First-principles data

At the HSE level, a neutral Sb antisite on the Al site (site 4 of 5) in InAl5P5Sb [Cm, No. 8] (36 atoms per supercell) shows a calculated maximum bandgap in the neighbourhood of the Fermi energy of 0.824 eV and a calculated E_gap (HOMO-LUMO) of 0.824 eV.

According to evGW0@PBEsol, thortveitite-type In2Ge2O7 has a calculated maximum bandgap in the neighbourhood of the Fermi energy of 4.084 eV and a calculated E_gap (HOMO-LUMO) of 4.084 eV. Experimentally, In2Ge2O7 (C2/m) has a band gap of 4.43 eV.

According to rSCAN, CaIn2PbBr6 [R3, No. 146] has a calculated maximum bandgap in the neighbourhood of the Fermi energy of 3.315 eV and a calculated E_gap (HOMO-LUMO) of 3.315 eV.

At the HSE12 level, ZrS3 [P21/m, No. 11] shows a calculated maximum bandgap in the neighbourhood of the Fermi energy of 2.274 eV and a calculated E_gap (HOMO-LUMO) of 2.274 eV. As measured, it has an optical gap of 2.17 eV (monoclinic, single crystal, optical transmission).

According to mTASK, BaAuSbTe3 [P21/m, No. 11] has a calculated maximum bandgap in the neighbourhood of the Fermi energy of 0.768 eV and a calculated E_gap (HOMO-LUMO) of 0.768 eV.

According to AM05, La-site Y in LaAl3O6 [C2/c, No. 15] (1-in-4 replacement) has a calculated maximum bandgap in the neighbourhood of the Fermi energy of 4.141 eV and a calculated E_gap (HOMO-LUMO) of 4.141 eV.

According to r²SCAN, a neutral S vacancy in Cd3S2Se [Immm, No. 71] (30 atoms per supercell) has a calculated maximum bandgap in the neighbourhood of the Fermi energy of 0.405 eV and a calculated E_gap (HOMO-LUMO) of 0.000 eV.

According to vdW-DF2, SrCa5S6 [C2/m] has a calculated maximum bandgap in the neighbourhood of the Fermi energy of 2.460 eV and a calculated E_gap (HOMO-LUMO) of 2.460 eV.

At the GGA-PBEsol level, K-site Ca in Fr2KFeF6 [Fm-3m, No. 225] (1-in-4 replacement) shows a calculated maximum bandgap in the neighbourhood of the Fermi energy of 1.243 eV and a calculated E_gap (HOMO-LUMO) of 0.000 eV.

According to HSEsol, NaRhSe2 [R3m, No. 160] has a calculated maximum bandgap in the neighbourhood of the Fermi energy of 1.431 eV and a calculated E_gap (HOMO-LUMO) of 1.431 eV.

At the r2SCAN+rVV10 level, a neutral O vacancy (next to 1 W) in WO3 [P63/mcm, No. 193] (24 atoms per supercell) shows a calculated maximum bandgap in the neighbourhood of the Fermi energy of 1.498 eV and a calculated E_gap (HOMO-LUMO) of 0.000 eV. Experiment gives undoped WO3 (monoclinic, P21/c) a band gap of 2.8 eV.

According to HSE, InVO4 [Cmcm, No. 63] has a calculated maximum bandgap in the neighbourhood of the Fermi energy of 4.833 eV and a calculated E_gap (HOMO-LUMO) of 4.833 eV.